Computed values

Li3V4O12 (lithium vanadium oxide) (space group P-1, triclinic), (01-5) slab
functional: HSE06, as a correction to r²SCAN+rVV10
remark: about 0.6 eV more on a face of like energy; a learned potential puts a cut that couldn't be used 0.10 J/m² lower
IP_HSE06: 7.28 eV
EA (HSE06, most stable surface): 4.91 eV

Nd4Si2PO8Cl (space group P21/m), (110) surface
functional: HSE06, as a correction to r²SCAN
remark: 4f levels left out
IP_HSE06: 4.69 eV
HSE06 electron affinity: 1.67 eV

InNb3O8 (space group Cmcm), (010) surface, against: water
functional: HSE06, as a correction to r²SCAN
remark: the crystal distorts in a learned potential
IP_HSE06: 6.09 eV
HSE06 electron affinity: 3.69 eV

(H3O)Cd(HCl)BrClF (space group C2/m), (001) surface
functional: HSE06, as a correction to r²SCAN+rVV10
IP_HSE06: 9.15 eV
EA (HSE06, most stable surface): 5.09 eV

CuAlF6 (copper aluminum fluoride) (space group C2/m, monoclinic), (110) slab
functional: HSE06, as a correction to r²SCAN+rVV10
IP_HSE06: 12.06 eV

(100)-oriented Li2Ca5(CO3)6·2H2O surface (space group P21/c, monoclinic)
functional: HSE06, as a correction to r²SCAN+rVV10
IP_HSE06: 4.64 eV
EA (HSE06, most stable surface): -2.40 eV

AlWO4 (space group C2/m), (110) surface, against: TiO2
functional: HSE06, as a correction to r²SCAN+rVV10
IP_HSE06: 6.53 eV
HSE06 electron affinity: 4.18 eV

Rb3Mg2ZnAs3 (rubidium magnesium zinc arsenide) (space group Pmmn, orthorhombic), (001) slab
functional: HSE06, as a correction to r²SCAN+rVV10
IP_HSE06: 1.67 eV
EA (HSE06, most stable surface): -0.13 eV

HgBeO2 (mercury beryllium oxide) (space group I-4m2, tetragonal), (110) slab
functional: HSE06, as a correction to r²SCAN+rVV10
IP_HSE06: 6.83 eV
HSE06 electron affinity: 4.66 eV

(001)-oriented RbH3C4O4Cl4 surface (space group P-1, triclinic)
functional: HSE06, as a correction to r²SCAN+rVV10
IP_HSE06: 8.01 eV
EA (HSE06, most stable surface): 2.22 eV

Cd(OH)F (space group Pnma), (100) surface
functional: HSE06, as a correction to r²SCAN+rVV10
IP_HSE06: 7.69 eV
EA (HSE06, most stable surface): 3.94 eV

Cs4AgAlGe2Se8 (space group C2), (001) surface
functional: HSE06, as a correction to r²SCAN+rVV10
IP_HSE06: 3.96 eV
EA (HSE06, most stable surface): 1.55 eV

InNHCl (space group Pm), (001) surface
functional: HSE06, as a correction to r²SCAN+rVV10
IP_HSE06: 8.18 eV
EA (HSE06, most stable surface): 6.88 eV

(011)-oriented weberite-type Gd3NbO7 surface (space group Cmcm, orthorhombic)
functional: HSE06, as a correction to r²SCAN+rVV10
remark: the crystal distorts in a learned potential
IP_HSE06: 6.98 eV
HSE06 electron affinity: 2.68 eV

CdGa2SnAs4 (space group I-42m), (103) surface
functional: HSE06, as a correction to r²SCAN+rVV10
IP_HSE06: 4.92 eV
EA (HSE06, most stable surface): 4.13 eV

(112)-oriented orthorhombic perovskite yttrium orthoscandate surface, against: GaAs
functional: HSE06, as a correction to r²SCAN
IP_HSE06: 7.40 eV
HSE06 electron affinity: 1.08 eV